Simulation summary

[r2SCAN with HSE06 band edges] silver(I) metaphosphate in P21/c, no. 14, O-site N (N_O), Wyckoff 4e, x = 0.43, y = 0.63, z = 0.29 (remark: further charges may be stable): charge-state transition level (-/0) referenced to the VBM = 1.24 eV, charge-state transition level (-/0) under the CBM = 2.58 eV
[HSE06] 8H-SiC in P63mc, P on Si's site, site 2b at 1/3 2/3 0.38 (remark: further charges may be stable): charge-state transition level (0/+) referenced to the VBM = 2.60 eV, charge-state transition level (0/+) under the CBM = 0.05 eV; vs expt.: SiC (4H, P63mc): defect level below the conduction band = 53 meV (for P, donor, dopant activation energy, ion-implanted); SiC (6H, P63mc): defect level below the conduction band = 80 meV (for P, donor, hexagonal Si site)